r2SCAN ΔSCF on r2SCAN+rVV10 geometries run on OH-terminated anatase TiO₂(001) (4.7 terminal OH nm⁻²), surface Ti atom (bonded to 5 O, and to N of the adsorbate; 1.6 Å below the adsorbate-free surface's top heavy atom; one of 2 alike) beside intact adsorbed N2H4, adsorbed at a surface density of 0.78 × 10¹⁴ per cm² (remark: the real surface's full reconstruction is left out; its calibration, in a metal, may not carry over; less sure for a transition metal in a compound) finished: core-level Ti 2p3/2 binding energy (from the vacuum level of the adsorbate-free surface, calibrated to one measured line) = 463.40 eV